| Compound | Symmetry | System | Method | Result |
|---|---|---|---|---|
| TaTiCN | P4/mmm | - | r2SCAN | near-Fermi-level density of states (DOS, window half-width ≈ 0.4 eV) 0.349 states/eV per atom |
| NaBiS₂(1 0 0) surface | Fdd2 | 8.1 Å thick layer | revTPSS | electron affinity 3.0 eV |